{"formula": "WC", "sg": "P-6m2", "case": "S trapped at a vacancy of W, S next to 2 C", "xc": "r2SCAN meta-GGA", "S vibrational energy ħω (lowest of three modes, frozen host lattice) [meV]": 27, "ħω_2 of S in the frozen host (ω_1 ≤ ω_2 ≤ ω_3) [meV]": 32, "vibrational quantum hν of S in a rigid host (stiffest of three modes) [meV]": 51}
{"formula": "hexagonal Ti5Si3", "sg": "P63/mcm, #193", "case": "interstitial S (S_i), lowest-energy site, S coordinated by 6 Ti", "xc": "r2SCAN meta-GGA", "S vibrational energy ħω (lowest of three modes, frozen host lattice) [meV]": 44, "ħω_2 of S in the frozen host (ω_1 ≤ ω_2 ≤ ω_3) [meV]": 45, "vibrational quantum hν of S in a rigid host (stiffest of three modes) [meV]": 45}